Computed values

| Crystal | Case | Method | Remark | Result |
|---|---|---|---|---|
| (0001)-oriented beta-Si₃N₄ with surface concentrations of 6.0 NH₂/nm2 and 6.0 NH/nm2 | reaction N-H* + SiH2(NEt2)2 → N-SiH(NEt2)2* + H2 (first ligand exchange), slab area 1.50 nm² per cell | r2SCAN+rVV10 | - | final length of the Si-N bond formed in the reaction 1.71 Å |
| amorphous Si2N2O with 1.7 NH2, 3.4 OH and 3.4 NH per nm² | reaction OH* + aniline → NHPh* + H2O, 1.18 nm² cell | r2SCAN+rVV10 | its edge-sharing tetrahedra may be unusually reactive; one patch of a glass that a learned potential made; the slab has a lower form | Si-N distance of the bond formed in the reaction, in the product geometry 1.73 Å |
| F-terminated Si(111) (one F per surface Si atom) | etch step (*Si)3SiF + NH3(g) → (*Si)3Si(NH2) + HF(g) (NH3 replacing F), supercell cross-section 1.15 nm² | r2SCAN+rVV10 | - | final-state length of the newly formed Si–N bond 1.71 Å |